First-principles data

compound & space group & case & method & remark & result \\
\hline
O dangling bond on an O with a single Hf neighbor near the interface of amorphous HfO2 on single-layer WSe2 & - & depth in a-HfO2 = 1.3 Å, relative to interface 1 & HSE06+D3(BJ) & one site in one model; this method missed its lab check; includes rebonding & ΔQ (+1/-1) 31.4 amu^½ Å \\
gas-phase reaction WCl5 + Si(OH)(OSiH3)3 → W(OH)Cl4 + SiCl(OSiH3)3 & - & second reactant: a molecular model of a lone silanol; surface modeled: silica & ωB97M-V//ωB97X-D3(BJ) & - & Eckart transmission coefficient for the highest-energy transition state at 100 °C 1; Eckart transmission coefficient for the highest-energy transition state at 200 °C 1; Eckart transmission coefficient for the highest-energy transition state at 300 °C 1; Eckart transmission coefficient for the highest-energy transition state at 400 °C 1 \\
an interstitial O2 molecule in amorphous In-Ga-Zn oxide (In:Ga:Zn = 2:1:1) & - & at a site beside a void where it rests at charge 0 as a triplet O2 molecule, with O bonded to In at 2.54 Å, In at 2.57 Å, and O bonded to no metal & r²SCAN & a learned potential made the glass; not checked against measurements, and a related check on crystals missed; one site in one model; includes a lasting rearrangement of the glass & effective electron–electron correlation energy U 0.27 eV \\
H + Hg system (two neutral atoms in free space) & - & state: lowest found, energy reference: free atoms & scalar-relativistic LDA & not checked against measurements & interaction energy ΔE_int at 1.3 Å 0.942 eV; interaction energy ΔE_int at 1.4 Å 0.040 eV; interaction energy ΔE_int at 1.5 Å -0.462 eV; interaction energy ΔE_int at 1.6 Å -0.712 eV \\
the gas-phase reaction Fe(CO)4(py) → Fe(CO)3(py) + CO & - & py: pyridine & r2SCAN-D4//PBE0-D3(BJ) & this method missed its lab check; a ground state's spin is unsure & bond dissociation enthalpy (BDE) at 298 K 144.3 kJ/mol \\
one Ag atom on free-standing monolayer 1T-PtS2 with one S vacancy in the upper face & - & where it lands from above, in a periodic sheet of 47 atoms & r2SCAN+rVV10 & - & E_HOMO − E_vac (atom side) -5.15 eV; lowest unoccupied level relative to vacuum on the atom side -4.86 eV \\
T-phase (P42/nmc) ZrO2 (100) film with 10 layers of metal ions and vacuum on both sides & - & indexed with a = 3.6 Å, b = 3.6 Å, c = 5.2 Å, no adsorbates & LDA on r2SCAN+rVV10 geometries & not checked against measurements & ΔE_bulk of the parent phase relative to the m-phase (P21/c) 54.7 meV per cation \\
interstitial molecular O2 in amorphous indium gallium oxide (In:Ga = 1:1) & - & averaged over sites bordering voids & DD-PBE0 & a learned potential made the glass; not checked against measurements, and a related check on crystals missed & transition level (0/2−) below Ec 0.98 eV; acceptor level (0/1−) below Ec 1.08 eV; double acceptor level (1−/2−) below Ec 0.87 eV \\
α-PbO2-type TiO2 with 1 Sc for Ti and 1 F for O in 8 formula units & - & lowest arrangement found, stress-free, space group P1 & HSE06 on r2SCAN+rVV10 geometries & not checked against measurements; the α-PbO2-type cell's phonons weren't tested & calculated VBM–CBM gap 4.4 eV \\
platinum dialuminide & Fm-3m & interstitial H diffusion, rate-limiting transition state for 3D diffusion, H with 2 Al and 2 Pt neighbors & r²SCAN & - & minimum H-Al distance 1.75 Å; minimum H-Pt distance 1.99 Å; distance from H to the nearest ideal Al lattice site 1.48 Å; H jump distance 2.99 Å \\
loss of one H atom from adsorbed CH3C(O)O to the Ru(10-11) surface, leaving CH2C(O)O* and H* & - & - & optB88-vdW//rev-vdW-DF2 & the same calculation in rev-vdW-DF2 missed its lab check & intrinsic activation energy of the surface step, from the adsorbed reactant 0.83 eV \\
the aqueous reaction CH3C(O)OOH + H16Si10 (SMILES [SiH2]1[SiH]2[SiH2][SiH]3[SiH2][SiH]1[SiH2][SiH]([SiH2]2)[SiH2]3) → CH3COOH + H16OSi10 (SMILES O[Si]12[SiH2][SiH]3[SiH2][SiH]([SiH2][SiH]([SiH2]3)[SiH2]1)[SiH2]2) & - & undissociated molecules at 1 mol/L in pure water, no explicit solvent & r2SCAN-D4/SMD//B3LYP-D4 & checked against only a few measurements & ΔG of reaction (25 °C) -385.6 kJ/mol \\
aqueous cleavage of the Si-C bond of Si(OH)3-CH2SiH3 (a cluster model of SiC or SiCO) by two HF & - & 3 extra explicit H2O, [preassociated etchant] = 1 M, associative mechanism & PBE0-D3(BJ)/SMD//B3LYP-D4 & this method missed its lab check & Gibbs free energy barrier at 25 °C (largest rise from the reactants or any preceding minimum) 162.8 kJ/mol; log10 of the reaction rate per bond in 1/s from the Eyring equation at 25 °C with the preassociated etchant complex at 1 M -15.7 \\
clean (111) surface of copper & - & reaction Ru(tmm)(CO)3 → Ru(tmm)(CO)2* + CO* (Ru(tmm)(CO)3 = tricarbonyl(trimethylenemethane)ruthenium) at a full inhibitor layer of benzenethiol (bound by PhSH → C6H5S* + ½ H2; 5.4 per nm²), less one molecule per cell,, 1.48 nm² supercell & optB88-vdW//r2SCAN+rVV10 & not checked against measurements; a higher saddle may lie on the way; a lower path may exist; the inhibitors move aside, over an unknown barrier & transition-state level, with the zero of energy at the separated reactants 3.64 eV; energy barrier with respect to the adsorbed state 4.19 eV; TS energy on the inhibited surface relative to that on the uninhibited surface, each at its best site 3.68 eV \\
Ir(cyclo[CCH2CH2CHCHCH2CH2CH])(EtCp) adsorbed on Si-terminated IrSi(011) (axes b < a < c) & - & - & rev-vdW-DF2 & - & nearest surface Si distance from adsorbate Ir 2.35 Å; shortest Ir-Ir bond length at the adsorbate/surface interface 2.87 Å; nearest surface Ir distance from adsorbate C 2.18 Å; nearest surface Si distance from adsorbate C 1.90 Å; longest C-C bond length in the adsorbate 1.56 Å; max. Ir-C bond length (adsorbate) 2.42 Å \\
Ge(100)-p(2×2) + 6.3 F/nm², adsorbed on the bare buckled-dimer surface & - & 1.28 nm² surface cell & rev-vdW-DF2//r2SCAN+rVV10 & r2SCAN+rVV10 missed its lab check on level shifts & vacuum level offset between the modified and unmodified surfaces (modified minus unmodified), referenced to the bulk-like region of the slab 2.24 eV \\
the reaction CH3F* → CH3* + F* on Si-terminated NiSi2(111) & - & - & rev-vdW-DF2 & a structure isn't fully relaxed & C-F bond length in the transition state (breaking bond) 1.85 Å; absolute value of the transition-state imaginary frequency, frozen slab 406 cm^-1; net charge on the adsorbate at the saddle point (Bader partitioning) -0.42 e; E_ZPE(TS) − E_ZPE(IS) -0.09 eV \\
gas-phase reaction TaF5 + NH3 → TaF4(NH2) + HF & - & - & PBE0-D3(BJ) & not checked against measurements; the saddle lies below the separated products; the barrier from the reactants' complex may be much higher & one-step activation enthalpy at 298 K relative to the separated reactants 39.9 kJ/mol; S(TS) − ΣS(separated reactants) at 298 K and 1 bar, one step -140 J/(mol K) \\
amorphous HfO2 with 7.5 HCl nm⁻² adsorbed on the clean surface & - & removal of one surface atom as H2O(g), 1.20 nm² surface cell & r2SCAN+rVV10 & not checked against measurements; a rebuilt layer, which a real surface needn't reach; an upper bound; one patch of a glass that a learned potential made & minimum removal energy over the sites sampled, any ligands coming from the surface 0.53 eV \\
gas-phase reaction WCl6 + HF → WFCl5 + HCl & - & - & transition-state theory on ωB97M(2)//PBE0-D3(BJ) & not checked against measurements; the barrier from the reactants' complex may be much higher & common logarithm of the pseudo-unimolecular rate constant in s⁻¹ at 200 °C with the co-reactant at 100 Pa -6.0; common logarithm of the pseudo-unimolecular rate constant in s⁻¹ at 300 °C with the co-reactant at 100 Pa -4.3; common logarithm of the pseudo-unimolecular rate constant in s⁻¹ at 400 °C with the co-reactant at 100 Pa -3.1 \\
Li + F system (two neutral atoms in free space) & - & state: lowest found, energy reference: free atoms & scalar-relativistic ωB97M-V & not checked against measurements & interaction energy ΔE_int at 0.05 Å 5698.4 eV; interaction energy ΔE_int at 0.07 Å 3667.3 eV; interaction energy ΔE_int at 0.1 Å 2223.5 eV; interaction energy ΔE_int at 0.125 Å 1583.5 eV; interaction energy ΔE_int at 0.15 Å 1173.2 eV; interaction energy ΔE_int at 0.2 Å 691.0 eV \\
clean Cu(111) vs. amorphous HfO2 with 6.7 OH/nm² & - & initial uptake of MoO2Cl2 after the inhibitor (dimethylamino)trimethylsilane (100 Pa; a full layer wherever it stays), 10 Pa precursor partial pressure & transition-state theory on r2SCAN+rVV10 (no better than guessing on published processes) & this method missed its lab check on sticking probabilities; first steps on ideal surfaces, not a film's selectivity; one patch of a glass that a learned potential made; this approach missed its lab check on selectivity & log10(R_Cu(111)/R_HfO2) for uptake at 250 °C 1.9 \\
surface reaction cyclo[CH(O)CH2CH2CHCHCH2CH2CH](ads) → cyclo[CCH2CH2CH(O)CHCH2CH2CH](ads) + H(ads) on Rh(211) & - & - & harmonic transition-state theory on r2SCAN+rVV10//rev-vdW-DF2 & the same calculation in rev-vdW-DF2 missed its lab check on barriers; the slab's lower magnetic state isn't used & log10 of the forward rate constant in s⁻¹ at 200 °C 9.0; log10 of the forward rate constant in s⁻¹ at 300 °C 9.6; log10 of the forward rate constant in s⁻¹ at 400 °C 10.1; log10 of the reverse rate constant in s⁻¹ at 300 °C, per site at unit coverages 6.8 \\
amorphous InGaZnO4 bearing 6.9 OH per nm², with adsorbed CH4 & - & undissociated, 0.86 molecules/nm² & r2SCAN+rVV10 & one small patch, and a learned potential made the glass; the surface is metastable, as it has a lower form & surface distortion energy 0.05 eV; E_def(adsorbate) 0.00 eV; interaction term of the adsorption energy, with adsorbate and surface in their deformed geometries -0.32 eV; Ec^nl contribution to E_ads -0.15 eV; ΔZPE of adsorption 0.05 eV; ω_max of the adsorbate (harmonic) 3124 cm^-1 \\
single Ir atom on freestanding monolayer h-BN with one B vacancy & - & adsorption geometry, 71-atom sheet under periodic boundary conditions & r2SCAN+rVV10 & - & E_HOMO − E_vac (atom side) -4.97 eV; lowest unoccupied level relative to vacuum on the atom side -2.63 eV \\
Be + Sn system (two neutral atoms in free space) & - & head-on impact, CM-frame energies, lowest electronic state obtained & scalar-relativistic LDA & not checked against measurements & minimum interatomic separation R_min in a collision at 1 eV 1.710 Å; minimum interatomic separation R_min in a collision at 3 eV 1.593 Å; minimum interatomic separation R_min in a collision at 10 eV 1.361 Å; minimum interatomic separation R_min in a collision at 30 eV 1.080 Å; minimum interatomic separation R_min in a collision at 100 eV 0.799 Å; minimum interatomic separation R_min in a collision at 300 eV 0.580 Å \\
wurtzite AlN with Mg on 16.7% of the cation sites and Si on 16.7% of the cation sites & - & (0001) film at +1% biaxial strain, one quasi-random Al32Mg8Si8N48 cell, single domain & GGA-PBEsol & not checked against measurements & C11 331 GPa; C12 115 GPa; C13 103 GPa; C33 294 GPa; C44 107 GPa \\
Ce-doped antipolar orthorhombic Pbca ZrO2 with 3.12% of the cation sites occupied by Ce & - & zero pressure, one Zr31CeO64 SQS & GGA-PBEsol & not checked against measurements & energy relative to the polar orthorhombic Pca2_1 phase -9.7 meV per formula unit \\
indium gallium oxide (amorphous, 2 In per 1 Ga) & - & O atom (bonded to 2 In and 1 Ga; 3.16 Å from the defect) at an O vacancy holding one H (charge +1; as H on metal; the missing O was bonded to 1 In and 2 Ga; nearest metals Ga at 2.1 Å, Ga at 2.5 Å, In at 3.1 Å, Ga at 3.2 Å and Ga at 3.6 Å) & r²SCAN & such values missed their lab check; a learned potential made the glass & nuclear quadrupole coupling constant C_Q of ¹⁷O 4.84 MHz; EFG tensor asymmetry 0.24 \\
gaseous ZrEtCl3⁻ & - & doublet, anion of: trichloro(ethyl)zirconium & ωB97X-D3(BJ) & - & Hirshfeld atomic spin population of each Cl 0.04 \\
the reaction BHF* → BF* + H* on Ir(211) & - & - & harmonic transition-state theory on optB88-vdW//rev-vdW-DF2 & the same calculation in rev-vdW-DF2 missed its lab check on barriers; the saddle is mainly another motion than the bond's breaking & log10 of the forward rate constant in s⁻¹ at 200 °C 12.5; log10 of the forward rate constant in s⁻¹ at 300 °C 12.5; log10 of the forward rate constant in s⁻¹ at 400 °C 12.6; log10 of the reverse rate constant in s⁻¹ at 300 °C, per site at unit coverages 0.7 \\
aqueous cleavage of the Si-O bond of Si-OH at a corner of the cube Si8O12, whose other corners bear H (a cluster model of SiO2) by HF & - & associative pathway, 3 additional explicit waters, etchant concentration 1 mol/L & ωB97M-V/SMD//B3LYP-D4 & this method missed its lab check; in ωB97M-V/SMD it lies below a neighboring minimum, so is no barrier from that side & activation free energy ΔG‡ from the isolated reactants to TS1 at 25 °C (H transfer with formation of the Si-F bond) 22.7 kJ/mol \\